Calculations on the etch step (*O)2SiF2 + HF(g) → (*O)SiF3 + *OH (HF breaking the Si-O back bond, with a neighbouring group of the surface as the proton's relay; once the site has reacted with 1 HF) on OH-covered SiO2 (101) surface (α-cristobalite model) with 4.9 (Si-O)3Si-OH groups per nm² (1.63 nm² supercell) with rev-vdW-DF2//r2SCAN+rVV10 (remark: r2SCAN+rVV10 missed its lab check on barriers) yield an activation barrier (from the adsorbed state) of 1.61 eV, a transition-state energy (relative to the separated reactants) of 1.05 eV and a reverse barrier of 1.48 eV. With rev-vdW-DF2//r2SCAN+rVV10, we obtain for the reaction GeH4(g) + Cl* → GeH3* + HCl(g) (exchange with a surface group; the two bonds swap partners) at a surface Si atom on Cl-covered Si(111) (1.15 nm² cell) (remark: not checked against measurements) an activation barrier (from the adsorbed state) of 3.00 eV, a transition-state energy (relative to the separated reactants) of 2.85 eV, a reverse barrier (from the adsorbed products) of 2.54 eV and an overall barrier (largest rise from any state to a later one, desorption included) of 3.00 eV.